Calculated properties

Formula & System & Functional & Remark & Result \\
\hline
gas-phase reaction ReCp(CO)2(PMe3) → ReCp(CO)(PMe3) + CO & - & a collision-limit estimate on ωB97M(2)//PBE0-D3(BJ) & not checked against measurements; a ground state's spin is unsure & log10 of an upper bound on the high-pressure rate constant in s⁻¹ (200 °C) -15.8; log10 of an upper bound on the high-pressure rate constant in s⁻¹ (300 °C) -9.8; log10 of an upper bound on the high-pressure rate constant in s⁻¹ (400 °C) -5.6 \\
the gas-phase reaction BeH2 → BeH + H & - & a collision-limit estimate on ωB97M(2)//PBE0-D3(BJ) & not checked against measurements & log10 of an upper bound on the high-pressure rate constant in s⁻¹ (200 °C) -26.3; log10 of an upper bound on the high-pressure rate constant in s⁻¹ (300 °C) -18.8; log10 of an upper bound on the high-pressure rate constant in s⁻¹ (400 °C) -13.5 \\
gas-phase reaction AuCl(SMe2) → AuCl + Me2S & - & a collision-limit estimate on ωB97M(2)//PBE0-D3(BJ) & not checked against measurements & log10 of an upper bound on the high-pressure rate constant in s⁻¹ (200 °C) -6.3; log10 of an upper bound on the high-pressure rate constant in s⁻¹ (300 °C) -2.2; log10 of an upper bound on the high-pressure rate constant in s⁻¹ (400 °C) 0.8 \\
gas-phase reaction AsMe2F → AsMe2 + F & - & a collision-limit estimate on ωB97M(2)//PBE0-D3(BJ) & not checked against measurements & log10 of an upper bound on the high-pressure rate constant in s⁻¹ (200 °C) -33.2; log10 of an upper bound on the high-pressure rate constant in s⁻¹ (300 °C) -24.4; log10 of an upper bound on the high-pressure rate constant in s⁻¹ (400 °C) -18.3 \\
the gas-phase reaction CHCl3 → CHCl2 + Cl & - & a collision-limit estimate on ωB97M(2)//PBE0-D3(BJ) & not checked against measurements & log10 of an upper bound on the high-pressure rate constant in s⁻¹ (200 °C) -16.7; log10 of an upper bound on the high-pressure rate constant in s⁻¹ (300 °C) -10.8; log10 of an upper bound on the high-pressure rate constant in s⁻¹ (400 °C) -6.6 \\
gas-phase reaction Ni(vtms)(CO)3 → Ni(vtms)(CO)2 + CO & vtms: vinyltrimethylsilane & a collision-limit estimate on ωB97M(2)//PBE0-D3(BJ) & not checked against measurements & log10 of an upper bound on the high-pressure rate constant in s⁻¹ (200 °C) 5.8; log10 of an upper bound on the high-pressure rate constant in s⁻¹ (300 °C) 7.9; log10 of an upper bound on the high-pressure rate constant in s⁻¹ (400 °C) 9.3 \\
gas-phase reaction Ta(NEt)Br3 → Ta(NEt)Br2 + Br & - & a collision-limit estimate on r²SCAN-D4//PBE0-D3(BJ) & not checked against measurements & log10 of an upper bound on the high-pressure rate constant in s⁻¹ (200 °C) -27.9; log10 of an upper bound on the high-pressure rate constant in s⁻¹ (300 °C) -19.9; log10 of an upper bound on the high-pressure rate constant in s⁻¹ (400 °C) -14.4 \\
gas-phase reaction BiH2Br → BiH2 + Br & - & a collision-limit estimate on r²SCAN-D4//PBE0-D3(BJ) & not checked against measurements & log10 of an upper bound on the high-pressure rate constant in s⁻¹ (200 °C) -12.0; log10 of an upper bound on the high-pressure rate constant in s⁻¹ (300 °C) -7.1; log10 of an upper bound on the high-pressure rate constant in s⁻¹ (400 °C) -3.8 \\
the gas-phase reaction FeCl → Fe + Cl & - & a collision-limit estimate on ωB97M(2)//PBE0-D3(BJ) & not checked against measurements; a ground state's spin is unsure & log10 of an upper bound on the high-pressure rate constant in s⁻¹ (200 °C) -22.8; log10 of an upper bound on the high-pressure rate constant in s⁻¹ (300 °C) -16.2; log10 of an upper bound on the high-pressure rate constant in s⁻¹ (400 °C) -11.6 \\
gas-phase reaction B(NEtMe)3 → B(NEtMe)2 + NEtMe & - & a collision-limit estimate on r²SCAN-D4//PBE0-D3(BJ) & not checked against measurements & log10 of an upper bound on the high-pressure rate constant in s⁻¹ (200 °C) -24.1; log10 of an upper bound on the high-pressure rate constant in s⁻¹ (300 °C) -16.1; log10 of an upper bound on the high-pressure rate constant in s⁻¹ (400 °C) -10.6 \\
gas-phase reaction LaCl3 → LaCl2 + Cl & - & a collision-limit estimate on r²SCAN-D4//PBE0-D3(BJ) & not checked against measurements & log10 of an upper bound on the high-pressure rate constant in s⁻¹ (200 °C) -40.6; log10 of an upper bound on the high-pressure rate constant in s⁻¹ (300 °C) -30.6; log10 of an upper bound on the high-pressure rate constant in s⁻¹ (400 °C) -23.5 \\
the gas-phase reaction Mo(iPr)Cl5 → MoCl5 + iPr & - & a collision-limit estimate on CCSD(T)//PBE0-D3(BJ) & not checked against measurements & log10 of an upper bound on the high-pressure rate constant in s⁻¹ (200 °C) 11.3; log10 of an upper bound on the high-pressure rate constant in s⁻¹ (300 °C) 12.8 \\